Simulation summary

Crystal & Space group & Method & Result \\
\hline
C$_{26}$H$_{24}$Cl$_6$N$_2$O$_2$Pt & P$\bar{1}$ & r²SCAN+rVV10 & electrons per atom (filled shells, N 2p) 3.5; band centre from the valence band top (filled shells, N 2p) -7.00 eV; electrons per atom (filled shells, H 1s) 0.6; band centre from the valence band top (filled shells, H 1s) -6.11 eV; electrons per atom (filled shells, Pt 5d) 8.0; band centre from the valence band top (filled shells, Pt 5d) -3.48 eV \\
CsK₂BP₂ & C2/c, no. 15 & r²SCAN+rVV10 & electrons per atom (filled shells, Cs 5p) 5.9; band centre from the valence band top (filled shells, Cs 5p) -8.96 eV; electrons per atom (filled shells, K 3p) 6.0; band centre from the valence band top (filled shells, K 3p) -14.42 eV; electrons per atom (filled shells, B 2p) 2.6; electrons per atom (filled shells, P 3p) 4.2 \\
WY$_2$Ba$_3$O$_9$ & P$\bar{3}$m1 & DFT-r2SCAN & electrons per atom (filled shells, O 2p) 5.1; band centre from the valence band top (filled shells, O 2p) -1.84 eV \\
Sc$_3$P$_2$Te & P$\bar{3}$m1 & DFT-r2SCAN & electrons per atom (filled shells, Te 5p) 4.7; band centre from the Fermi level (filled shells, Te 5p) -3.83 eV \\
Pb$_3$Gd$_5$ & P6$_3$/mcm & DFT-r2SCAN & electrons per atom (filled shells, Gd 5d) 2.0; band centre from the Fermi level (filled shells, Gd 5d) -1.50 eV; electrons per atom (filled shells, Gd 4f) 7.0; band centre from the Fermi level (filled shells, Gd 4f) -5.67 eV; electrons per atom (filled shells, Pb 6s) 1.4; band centre from the Fermi level (filled shells, Pb 6s) -8.55 eV \\
C$_{20}$H$_{13}$ClO$_2$S & P$\bar{1}$ & r²SCAN+rVV10 & electrons per atom (filled shells, C 2p) 2.8; band centre from the valence band top (filled shells, C 2p) -5.04 eV; electrons per atom (filled shells, H 1s) 0.7; band centre from the valence band top (filled shells, H 1s) -6.11 eV; electrons per atom (filled shells, O 2p) 4.4; band centre from the valence band top (filled shells, O 2p) -4.35 eV \\
copper(I) phosphate (Cu$_3$PO$_4$) & P$\bar{3}$m1 & DFT-r2SCAN & electrons per atom (filled shells, Cu 3d) 9.7; band centre from the valence band top (filled shells, Cu 3d) -1.42 eV; electrons per atom (filled shells, P 3p) 1.1; band centre from the valence band top (filled shells, P 3p) -8.04 eV; electrons per atom (filled shells, O 2p) 5.1; band centre from the valence band top (filled shells, O 2p) -6.00 eV \\
InCd$_2$CsBr$_8$ & P$\bar{1}$ & r²SCAN+rVV10 & electrons per atom (filled shells, In 5p) 1.5; electrons per atom (filled shells, Br 4p) 5.5; band centre from the valence band top (filled shells, Br 4p) -1.41 eV \\
PuBa$_2$RbO$_6$ & P2$_1$/c & r²SCAN+U & electrons per atom (filled shells, Rb 4p) 5.9; band centre from the valence band top (filled shells, Rb 4p) -9.21 eV; electrons per atom (filled shells, Ba 5p) 5.9; band centre from the valence band top (filled shells, Ba 5p) -10.63 eV; electrons per atom (filled shells, Pu 6d) 1.7; band centre from the valence band top (filled shells, Pu 6d) -2.82 eV \\
GaNi$_5$B & P4/mmm & DFT-r2SCAN & electrons per atom (filled shells, Ni 3d) 8.8; band centre from the Fermi level (filled shells, Ni 3d) -1.98 eV; electrons per atom (filled shells, Ga 4s) 1.3; band centre from the Fermi level (filled shells, Ga 4s) -7.69 eV; electrons per atom (filled shells, Ga 4p) 2.6; band centre from the Fermi level (filled shells, Ga 4p) -4.21 eV \\
AlBaGe$_3$ & Fmm2 & DFT-r2SCAN & electrons per atom (filled shells, Ba 5p) 5.9; band centre from the Fermi level (filled shells, Ba 5p) -14.04 eV; electrons per atom (filled shells, Al 3p) 2.2; band centre from the Fermi level (filled shells, Al 3p) -4.25 eV; electrons per atom (filled shells, Ge 4s) 1.5; band centre from the Fermi level (filled shells, Ge 4s) -8.39 eV \\
MgTi4GaN2 & P-6m2 & DFT-r2SCAN & electrons per atom (filled shells, N 2p) 4.1; band centre from the Fermi level (filled shells, N 2p) -5.59 eV \\